Simulation summary

r2SCAN+rVV10 run on In2Mg2O5 (P-3m1, trigonal) finished: theoretical density = 5.655 g/cm3, average nearest-neighbor distance ⟨d_NN⟩ = 2.113 Å, a = 3.199 Å, unit-cell edge length c = 11.87 Å, ⟨d⟩ from the Mg site to its 6 NNs = 2.178 Å
LDA run on Pb3SnSe4 (I4/mmm, tetragonal) finished: heat of formation = -0.5 eV per atom
LDA run on G-phase MnAl12, +1.5% uniaxial strain parallel to [111] finished: electronic DOS in a window of about ±0.4 eV centered on the Fermi energy = 0.304 states/eV per atom
mBEEF run on Sr4In2Ge2BiAs (Pm, monoclinic) (remark: doubtful: it includes the strain energy of another functional's geometry) finished: heat of formation = -0.7 eV per atom
vdW-DF2 run on Ta6FeAl2 (P-62m, hexagonal), fixed Zr6FeAl2 cell finished: electronic DOS in a window of about ±0.2 eV centered on the Fermi energy = 0.843 states/eV per atom
GW (G0W0 from r2SCAN) run on Na2O (sodium oxide) (P4_2/mnm, tetragonal) finished: computed VBM–CBM gap = 2.6 eV
WC run on Sr2Rh2Pt (Immm, orthorhombic) finished: electronic DOS in a window of about ±0.2 eV centered on the Fermi energy = 0.774 states/eV per atom
HSE06 run on Mo3Ni5 (Pmm2, orthorhombic) finished: computed VBM–CBM gap = 0.0 eV
PBEsol+DMFT run on BaCr2O5 (Pmmn, orthorhombic), uniaxial ε_[001] = +4.5%, ε_⊥ = 0 finished: largest local d moment surviving at long times in the paramagnet = 1.923 Bohr magnetons, highest instantaneous on-site magnetic moment of the d electrons = 2.290 Bohr magnetons
HSE06 run on HgGa4As4S (R3m), -1.2% biaxial strain in the (10-10) plane finished: computed VBM–CBM gap = 1.2 eV
HSE06 run on LaSnO2Br (I4mm, tetragonal) finished: computed smallest direct gap = 3.595 eV
LDA run on CaCoNiSi2 (I-4m2, tetragonal) finished: B_0 = 127 GPa